Si in Fd-3m (under a constant hydrostatic tension of 2 GPa, in shear on (111) along [11-2], other stresses relaxed, stress and strain counted from the hydrostatic state) was studied in r²SCAN, where its strain enthalpy (at 42% shear strain) equals 397.5 meV/atom and its strain enthalpy (at 45.5% shear strain) equals 441.6 meV/atom. Within r2SCAN+rVV10, monoclinic (P21/c) Hf₀.₅Zr₀.₅O₂ where Gd and Si occupy 6.25% and 3.12% of the cation sites and compensating vacancies occupy 1.56% of the O sites (σ = 0, single SQS configuration, Zr₁₅Hf₁₄Gd₂SiO₆₃) (remark: not checked against measurements) is found to have an energy relative to the polar Pca21 phase of -22.2 meV per formula unit. Within r2SCAN on r2SCAN+rVV10 geometries, the reaction Zr-O + HF → Zr-F + H-O of one molecule with one Zr-O bond in vitreous Zr₂Al₂O₇ (avg. over 2 typical bond sites) (remark: the same calculation in r2SCAN+rVV10 missed its lab check on reaction energies; a learned potential made the glass; the search is unsure in glasses with a metal; many such bonds gave no path; at some sites the attacked bond doesn't fully break) is found to have a reaction energy (from the free gas and the empty glass, negative if favourable) of 0.38 eV. An O atom (bonded to 1 In, 2 Ga and 1 Zn at 1.93 to 2.35 Å) in a-InGaZnO (In:Ga:Zn = 1:4:1) (defect-free, melt-quenched sample 2) was studied in HSE06 on r2SCAN geometries (remark: such values missed their lab check; a learned potential made the glass), where its quadrupole coupling C_Q of ¹⁷O equals -2.12 MHz. Within PBE0-D3(BJ), the gas-phase reaction GaI3 → GaI2 + I is found to have a Ga-I distance to the leaving ligand in the reactant of 2.463 Å, a total Wiberg-Mayer bond order to the leaving ligand of 1.11, a relaxed force constant of the bond that breaks of 172 N/m, a Bader charge on the leaving ligand in the reactant of -0.36 e and an electronic dissociation energy to unrelaxed fragments of 298 kJ/mol. Within r²SCAN, F_O in amorphous Ga-Zn oxide (Ga:Zn = 2:1) (fluorine incorporated as fluoride, bridging gallium (1.85 Å) and zinc (2.23 Å), defect charge +1) (remark: a learned potential made the glass) is found to have a highest harmonic wavenumber of the defect's atoms, with the host held of 491 cm-1 and a Bader charge of that F of -0.80 e. Within PBE0-D3(BJ)//ωB97X-D3(BJ), the gas-phase dissociative electron attachment e⁻ + PH2(SiMe3) → PH(SiMe3) + H⁻ (remark: not checked against measurements) is found to have a thermochemical threshold energy at 0 K of 2.77 eV. gaseous MgBr(NH2)⁺ (doublet, cation of: amidobromomagnesium) was studied in ωB97X-D3(BJ), where its zero-point energy equals 0.668 eV, its lowest harmonic wavenumber equals 49 cm-1 and its highest harmonic wavenumber equals 3514 cm-1. the pre-reaction adduct of HfCl₄ with the OSiH₂OSiH₂ ring en route to Hf(OSiH₂OSiH₂Cl)Cl₃ in the gas phase (singlet; second reactant: a molecular model of a siloxane ring of two Si; surface modeled: silica) was studied in ωB97M-V//ωB97X-D3(BJ) (remark: not checked against measurements), where its enthalpy at 298 K relative to the separated reactants equals -90.3 kJ/mol. Within HSE06 ΔSCF on r2SCAN+rVV10 geometries, a C atom (bonded to 2 H, O and C) of intact adsorbed SiMe3(OEt) on hydroxylated (1̄11) surface of monoclinic HfO₂ with 2.3 terminal and 2.3 bridging OH groups per nm² (θ = 0.76 nm⁻²) (remark: not checked against measurements) is found to have a core-level C 1s binding-energy shift (relative to C bonded to 2 H, O and C in gaseous SiMe3(OEt)) of -0.35 eV. Cu solute atom at an Mo lattice site, coherent TB on (112), in molybdenum (Mo) in Im3̄m was studied in r²SCAN (remark: not checked against measurements), where its segregation energy (on the site nearest the fault plane, negative if bound) equals -0.089 eV and its segregation energy (on the lowest site near the fault, negative if bound) equals -0.355 eV. Within harmonic transition-state theory on rev-vdW-DF2, the dissociation of Mo(C₆H₆)(NH₃)* into Mo(NH₃)* and C₆H₆* on Mo/N-terminated β-Mo₂N(001) (remark: this method missed its lab check on barriers; close to its periodic image, so may depend on the cell's size) is found to have a log10 of the forward rate constant in s⁻¹ (200 °C) of 5.0, a log10 of the forward rate constant in s⁻¹ (300 °C) of 6.5 and a log10 of the forward rate constant in s⁻¹ (400 °C) of 7.6. Within rev-vdW-DF2//r2SCAN+rVV10, the etch reaction NiCl2(s) + TMEDA(g) → NiCl2(TMEDA)(g) (TMEDA = tetramethylethylenediamine) of NiCl₂(s) in R-3m (remark: only r2SCAN+rVV10 has a lab check's verdict) is found to have an overall reaction energy per atom removed of 0.06 eV. polar orthorhombic (Pca21) ZrO2 with Ca on 3.12% of the cation sites and compensating vacancies on 1.56% of the O sites ((111) film at +1% biaxial strain, one quasi-random Zr31CaO63 cell, uniform polarization reversal through the tetragonal structure) was studied in r²SCAN (remark: the same calculation in r2SCAN+rVV10 missed its lab check; real films switch at far lower fields), where its intrinsic coercive field from the path's steepest slope (forward) equals 7.7 MV/cm and its intrinsic coercive field from the path's steepest slope (backward) equals 4.7 MV/cm. The band of the antisymmetric deformation of SiH3 bonded to C (the lower in wavenumber of 2 such; one mode per cell) at the reacting site after the step SiH4(g) → SiH3* + H* (at two bonded surface atoms (bare Si and bare C)) on 4H-SiC(112̄0) surface with all other sites capped by H (lateral cell size 1.1 nm²) was studied in GGA-PBEsol (remark: not checked against measurements; the product may have lower forms), where its infrared intensity (per cell, field normal to the surface) equals 7.1 km/mol. Within HSE, hexagonal wurtzite GaN with 8.33% anion-site As doping (σ = 0, Ga₄₈N₄₄As₄ supercell) (remark: the same calculation in r2SCAN+rVV10 missed its lab check) is found to have an optical permittivity perpendicular to c of 5.64 and an optical permittivity along c of 5.96.